formula, symmetry, method, result
BaSb2O6, P-31m, r²SCAN, "rms displacement along one axis (O, 0 K) 5.7 pm; rms displacement along one axis (O, 300 K) 9.5 pm; rms displacement along one axis (Sb, 0 K) 3.1 pm; rms displacement along one axis (Sb, 300 K) 7.2 pm; rms displacement along one axis (Ba, 0 K) 3.9 pm; rms displacement along one axis (Ba, 300 K) 9.5 pm"
BaSr3Ti4O12, I4mm, r²SCAN, "rms displacement along one axis (O, 0 K) 5.9 pm; rms displacement along one axis (O, 300 K) 8.8 pm; rms displacement along one axis (Ti, 0 K) 3.9 pm; rms displacement along one axis (Ti, 300 K) 6.6 pm; rms displacement along one axis (Sr, 0 K) 4.2 pm; rms displacement along one axis (Sr, 300 K) 8.9 pm"
BeCdGe2As4, I-4, r²SCAN, "rms displacement along one axis (Be, 0 K) 7.1 pm; rms displacement along one axis (Be, 300 K) 10.5 pm; rms displacement along one axis (Ge, 0 K) 4.1 pm; rms displacement along one axis (Ge, 300 K) 8.7 pm; rms displacement along one axis (As, 0 K) 4.1 pm; rms displacement along one axis (As, 300 K) 8.8 pm"
Co3InSnS2, R-3m, r²SCAN, "rms displacement along one axis (S, 0 K) 4.5 pm; rms displacement along one axis (S, 300 K) 7.1 pm; rms displacement along one axis (Co, 0 K) 4.0 pm; rms displacement along one axis (Co, 300 K) 7.1 pm; rms displacement along one axis (In, 0 K) 3.8 pm; rms displacement along one axis (In, 300 K) 8.5 pm"
Zn2(PO4)(OH), P-1, r²SCAN, "rms displacement along one axis (H, 0 K) 13.4 pm; rms displacement along one axis (H, 300 K) 16.6 pm; rms displacement along one axis (O, 0 K) 5.7 pm; rms displacement along one axis (O, 300 K) 9.6 pm; rms displacement along one axis (P, 0 K) 4.0 pm; rms displacement along one axis (P, 300 K) 7.5 pm"
ZnAlPS, R3m, r²SCAN, "rms displacement along one axis (Zn, 0 K) 4.8 pm; rms displacement along one axis (Zn, 300 K) 10.4 pm"
LiBiF4, I4_1/a, r²SCAN, "rms displacement along one axis (Li, 0 K) 8.2 pm; rms displacement along one axis (Li, 300 K) 11.8 pm; rms displacement along one axis (F, 0 K) 6.8 pm; rms displacement along one axis (F, 300 K) 12.6 pm; rms displacement along one axis (Bi, 0 K) 3.2 pm; rms displacement along one axis (Bi, 300 K) 8.9 pm"
Ca2NF, Fd-3m, r²SCAN, "rms displacement along one axis (N, 0 K) 5.8 pm; rms displacement along one axis (N, 300 K) 8.6 pm; rms displacement along one axis (F, 0 K) 7.9 pm; rms displacement along one axis (F, 300 K) 14.9 pm; rms displacement along one axis (Ca, 0 K) 4.8 pm; rms displacement along one axis (Ca, 300 K) 8.6 pm"
CdGaSbTe, R3m, r²SCAN, "rms displacement along one axis (Te, 0 K) 4.2 pm; rms displacement along one axis (Te, 300 K) 12.8 pm"
Ag2GaAlO4, P-3m1, r²SCAN, "rms displacement along one axis (Ag, 0 K) 3.7 pm; rms displacement along one axis (Ag, 300 K) 8.3 pm"
Ag2ZnSiSe4, I-4, r²SCAN, "rms displacement along one axis (Si, 0 K) 4.9 pm; rms displacement along one axis (Si, 300 K) 10.3 pm; rms displacement along one axis (Zn, 0 K) 5.1 pm; rms displacement along one axis (Zn, 300 K) 13.4 pm; rms displacement along one axis (Se, 0 K) 4.6 pm; rms displacement along one axis (Se, 300 K) 12.6 pm"
olivine Mg2SiO4, -, r²SCAN, "rms displacement along one axis (O, 0 K) 5.2 pm; rms displacement along one axis (O, 300 K) 7.0 pm; rms displacement along one axis (Mg, 0 K) 5.0 pm; rms displacement along one axis (Mg, 300 K) 7.1 pm; rms displacement along one axis (Si, 0 K) 4.0 pm; rms displacement along one axis (Si, 300 K) 5.8 pm"
AgCd2GaS4, Pmn2_1, r²SCAN, "rms displacement along one axis (Cd, 0 K) 4.7 pm; rms displacement along one axis (Cd, 300 K) 13.2 pm"
Zn4Te3Se, P-43m, r²SCAN, "rms displacement along one axis (Zn, 0 K) 4.9 pm; rms displacement along one axis (Zn, 300 K) 11.9 pm; rms displacement along one axis (Se, 0 K) 4.3 pm; rms displacement along one axis (Se, 300 K) 10.1 pm; rms displacement along one axis (Te, 0 K) 3.9 pm; rms displacement along one axis (Te, 300 K) 10.1 pm"
Ba4Te2SeS, P2/m, r²SCAN, "rms displacement along one axis (Ba, 0 K) 4.1 pm; rms displacement along one axis (Ba, 300 K) 10.9 pm"
YAl7N8, Cm, r²SCAN, "rms displacement along one axis (N, 0 K) 4.9 pm; rms displacement along one axis (N, 300 K) 6.3 pm; rms displacement along one axis (Al, 0 K) 4.3 pm; rms displacement along one axis (Al, 300 K) 5.9 pm; rms displacement along one axis (Y, 0 K) 3.4 pm; rms displacement along one axis (Y, 300 K) 6.3 pm"